DFT results

According to r2SCAN, the 197Au Mössbauer spectrum of AuPd5Mg4 (space group P4/mmm, tetragonal) has a quadrupole splitting (Au) of 0.18 mm/s, a field gradient Vzz (Au) of 1.66 ×10²¹ V/m² and a field gradient's asymmetry (Au) of 0.00.
At the r2SCAN level, Pt4NbHf (space group C2/m, monoclinic) shows a field gradient's asymmetry (Hf) of 0.09.
At the r2SCAN level, Ni2WC8N8 (space group I4/mcm, tetragonal) (T/K = 300) shows a lattice thermal conductivity within one 100 nm grain (a) of 2.7 W/(m K), a lattice thermal conductivity within one 100 nm grain (b) of 2.7 W/(m K) and a lattice thermal conductivity within one 100 nm grain (c) of 3.8 W/(m K).
At the r2SCAN + SOC level, AgNi2MnN (space group P4/mmm, tetragonal) shows an orbital moments (spins along c, Mn) of 0.004 μB and an orbital moments (spins along a, Mn) of 0.006 μB.
At the HSE06 level, the Ni_Sn defect in Sn2CdBeAs4 (space group I-4, tetragonal) (2d site at (0, 0.5, 0.75)) shows a transition level above valence band (0/-1) of 0.27 eV, a transition level below conduction band (0/-1) of 0.57 eV, a transition level above valence band (-1/-2) of 0.56 eV and a transition level below conduction band (-1/-2) of 0.28 eV.
At the r2SCAN+rVV10 level, Mg3BN3(10-12) [P63/mmc] with a GeS(100) [Pnma] overlayer shows a work of separation of 1.14 J/m².
According to r2SCAN + SOC, AlSiP (space group R3m, rhombohedral) has a undoped carriers of each sign (600 K) of 1.9e+14 per cm³.
According to HSE06, p-type conduction in Cu2Nd4O7 (space group C2/m, monoclinic) has a Seebeck coefficient at 300 K (doping 1e+18 per cm³) of 731 μV/K, a Seebeck coefficient at 300 K (doping 1e+19 per cm³) of 532 μV/K, a Seebeck coefficient at 300 K (doping 1e+20 per cm³) of 334 μV/K and a Seebeck coefficient at 300 K (doping 1e+21 per cm³) of 131 μV/K.
At the r2SCAN+rVV10 level, GaCs9O4 (space group I4/mcm, tetragonal) shows an energy above hull of 0.0 meV/atom and a cohesive energy of 2.73 eV/atom.
According to r2SCAN, the 193Ir Mössbauer spectrum of IrNiZr4 (space group I422, tetragonal) has a quadrupole splitting (Ir) of -2.65 mm/s, a field gradient Vzz (Ir) of -17.2 ×10²¹ V/m² and a field gradient's asymmetry (Ir) of 0.00.
According to r2SCAN, MgFeP (space group Pnma) has a Neel temperature of 844 K, a fastest magnon speed of 31 km/s and a slowest magnon speed of 22 km/s.
At the r2SCAN+rVV10 level, Au2Cs6HCl3 (space group C2/m, monoclinic) shows a field gradient Vzz (Au) of -0.29 ×10²¹ V/m², a field gradient's asymmetry (Au) of 0.45, a quadrupole coupling size (Au) of 3.89 MHz and a highest NQR line (Au) of 2.01 MHz.